First-principles data

Compound & Space group & Case & expt. & Functional & Remark & Result \\
\hline
tetragonal K$_{2}$Ga$_{3}$ & I4/mmm & - & - & HSE06 & - & theoretical least direct gap 0.88 eV \\
orthorhombic Lu$_{2}$Ni$_{2}$Al & Immm & - & - & PBEsol & - & net moment 0.00 μB/atom \\
tetragonal Nb$_{2}$Te & P4/nmm & - & - & r2SCAN+rVV10 & - & energy of formation -0.35 eV/atom \\
tetragonal Al$_{2}$SiTe & I$\bar{4}$2d & - & - & HSE06 & - & theoretical band gap 1.57 eV \\
tetragonal Sr$_{3}$MgTe$_{4}$ & P4/mmm & - & - & r2SCAN+rVV10 & - & bulk modulus 38 GPa \\
orthorhombic Sc$_{4}$HfN$_{5}$ & Immm & - & - & LDA & - & shear modulus 187 GPa; Young's modulus 447 GPa \\
tetragonal Ba$_{3}$Sc$_{2}$O$_{6}$ & I4/mmm & - & - & r²SCAN & - & energy of formation -3.33 eV/atom \\
tetragonal HoNiSb$_{2}$ & P4/nmm & - & - & r²SCAN & - & mean energy of a set of vacancies 0.47 eV \\
tetragonal Cu$_{2}$BeSiSe$_{4}$ & I$\bar{4}$ & - & - & r²SCAN & - & bulk modulus 76 GPa \\
tetragonal AgCuZnSnTe$_{4}$ & I$\bar{4}$ & - & - & r2SCAN+rVV10 & - & volume 29.9 Å³/atom \\
orthorhombic V$_{9}$Zn & Cmmm & - & - & r²SCAN & - & density 6.53 g/cm³; energy above competing phases 7 meV/atom; cohesive energy 4.36 eV/atom; states at Fermi level 1.40 per eV per atom \\
orthorhombic Mg$_{2}$Rh$_{3}$Sn (100) surface & Cmmm & - & - & r²SCAN & - & surface energy 1.72 J/m2 \\
monoclinic Ba$_{4}$ZnSn$_{11}$O$_{16}$ & Pm & - & - & r2SCANh & - & volume 19.6 Å³/atom \\
colquiriite-type LiCaGaF$_{6}$ (10$\bar{1}$1) surface & - & - & - & r²SCAN & - & surface energy 0.69 J/m2 \\
orthorhombic Rh$_{2}$SnAs & Pmn2$_{1}$ & - & - & r²SCAN & - & volume 16.9 Å³/atom \\
Lu2TiO5 & Cmcm & interstitial Mg & - & r2SCAN, against HSE06's band edges & - & defect's deepest level, from the nearer band edge 0.93 eV \\
Sr2Bi2Se5 & P-3m1 & interstitial Na & - & a hydrogen-like model (on r2SCAN+rVV10's band mass) & a hydrogen-like estimate & defect's donor level, below the conduction-band bottom 0.01 eV; defect's deepest level, from the nearer band edge 0.01 eV \\
cubic ScHfRh$_{2}$ (110) surface & Fm$\bar{3}$m & - & - & r²SCAN & - & surface energy 1.54 J/m2 \\
orthorhombic BaTeS$_{3}$ (111) surface & Pnma & - & - & r2SCAN+rVV10 & - & surface energy 0.41 J/m2 \\
Bi2O2(TeO3) & Aem2 & - & density 7.78 g/cm³ (smirnite, specific gravity) & r2SCAN+D4 & - & density 7.90 g/cm³; energy above competing phases -18 meV/atom \\
ZnBe2S3 & Fdd2 & - & - & DD-RSH-CAM with spin-orbit coupling & - & theoretical band gap 4.68 eV \\
rhombohedral Hg$_{2}$NiTeO$_{6}$ & R$\bar{3}$ & - & - & HSE06 & - & theoretical least direct gap 1.81 eV; theoretical band gap with spin-orbit coupling 1.81 eV \\
orthorhombic Y$_{6}$Ni$_{2}$Cu & Immm & - & - & r2SCAN+rVV10 & - & shear modulus 24 GPa; Young's modulus 63 GPa \\
CuInGeSe4 & I-4 & - & - & DD-r2SCANH with spin-orbit coupling & - & excess of the least direct gap over the band gap by DD-r2SCANH 0.00 eV \\
trigonal Nb$_{5}$S$_{8}$ & P312 & - & - & r2SCAN+rVV10 & the magnetic order is undecided & largest atomic moment 1.07 μB; magnetisation 0.02 T; size of the spin polarisation at Fermi level 27 %; lead of parallel spins over the best other order -6 meV per magnetic atom \\
orthorhombic MgIn$_{2}$GeN$_{4}$ & Pmn2$_{1}$ & - & - & optB86b-vdW & - & net moment 0.00 μB/atom \\
TiMnSi2 & Pbam & - & - & r²SCAN & - & shear modulus 122 GPa; Young's modulus 290 GPa \\
trirutile MgSb$_{2}$O$_{6}$ (101) surface & - & - & - & r²SCAN & - & surface energy 1.60 J/m2 \\
trigonal Na$_{2}$Sn$_{4}$O$_{9}$ & P$\bar{3}$c1 & - & - & r²SCAN & - & energy of formation -1.83 eV/atom \\
NiPb & P63/mmc & - & - & r²SCAN & - & volume 18.7 Å³/atom \\
AuTl2Sn3 & Cm & - & - & r²SCAN & - & net moment 0.00 μB/atom \\
hexagonal Lu$_{4}$AlN$_{3}$ (10$\bar{1}$0) surface & P6$_{3}$/mmc & - & - & r²SCAN & - & surface energy 1.42 J/m2 \\